Simulation summary

O vacancy with added H and F near the interface of amorphous SiO<sub>2</sub> on amorphous InGaZnO<sub>4</sub>, 5.6 Å into the amorphous SiO2 from interface 1
functional: HSE06
remark: one site in one model; one charge is only metastable; this method missed its lab check
E<sub>t</sub> − E<sub>v</sub> (+2/0), a-InGaZnO<sub>4</sub>: 3.77 eV

oxygen-vacancy–nitrogen complex near the interface of an amorphous Al<sub>2</sub>O<sub>3</sub> film on amorphous InGaZnO<sub>4</sub>, 2.0 Å into the amorphous Al2O3 from interface 1
functional: TASK
remark: one site in one model; includes a wider rearrangement of the stack; the same calculation in HSE06 missed its lab check
E<sub>t</sub> − E<sub>v</sub> (+3/+2), a-InGaZnO<sub>4</sub>: 1.01 eV